Computed values

[DFT-r2SCAN] orthorhombic RbSc2F7 [Cmmm]: density ρ = 3.58 g/cm^3, E_hull (compound itself excluded from the hull) = -10 meV per atom, cohesive energy of the solid = 5.56 eV per atom
[r2SCAN+rVV10] CsHg2Br5 [I4/mcm]: density ρ = 5.26 g/cm^3, E_hull (compound itself excluded from the hull) = 65 meV per atom, cohesive energy of the solid = 2.09 eV per atom